With r²SCAN, we obtain for a slab model of the (10-11) surface of Ag2Pd7 (≈11-Å-thick layer, film plane {311} in the underlying cubic frame, outermost Ag exchanged for Cd) a computed band gap of 0.00 eV.
Calculations on the (110) facet of cubic GaZnSc2 (Fm-3m, No. 225) (film thickness 4.7 Å) with HSE yield a computed band gap of 0.00 eV.
With HSE, we obtain for orthorhombic Ga2Nb5TaN2 (Amm2, No. 38) a computed band gap of 0.00 eV.
With LAK, we obtain for the (001) facet of tetragonal MgK2H4 (I4/mmm, No. 139) (film thickness 20.1 Å) a computed band gap of 3.44 eV.
Calculations on a (100) film of Y8Ti (about 10 Å thick ({110} on the underlying cubic axes), with Sc for the outermost Y) with HSE yield a computed band gap of 0.00 eV.
Calculations on the (11-20) facet of hexagonal LiBC (P6_3/mmc, No. 194) (film thickness 6.9 Å) with HSE06@PBE yield a computed band gap of 1.73 eV.
With HSE06+D3(BJ), we obtain for a two-dimensional crystal of rhombohedral MoCu2Cl6 (R-3, No. 148) (number of layers: 1) (remark: doubtful) a computed band gap of 0.71 eV.
With HSE, we obtain for the (110) surface of Rb4HfTe4 (I-42m) (15.7 Å film) a computed band gap of 2.95 eV.
Calculations on tetragonal TiSiSb (P4/nmm, No. 129) with N12-SX yield a computed band gap of 0.00 eV.
With GGA-PBEsol, we obtain for trigonal HgPbS2 (P3m1, No. 156) a computed band gap of 0.60 eV.
Calculations on a slab model of the (110) surface of HoPO4 (thickness t ≈ 10 Å) with GGA-PBEsol yield a computed band gap of 0.69 eV.
Calculations on the (100) facet of double perovskite WCoSr2O6 (I4/m, No. 87) (film thickness 11.0 Å) with r²SCAN (remark: not the ground state) yield a computed band gap of 0.23 eV.
With HSE, we obtain for the (100) facet of tetragonal NiVLaP2 (I-4m2, No. 119) (film thickness 3.8 Å) a computed band gap of 0.89 eV.
Calculations on orthorhombic ordered PtGe0.5Sn0.5 (Pmmn, No. 59) with DFT-LDA yield a computed band gap of 0.00 eV.
Calculations on tetragonal Zn2Ni3W (P4/mmm, No. 123) with r²SCAN yield a computed band gap of 0.00 eV.
With HSE, we obtain for Fe2Ir (Cmcm) (remark: not the ground state) a computed band gap of 0.00 eV.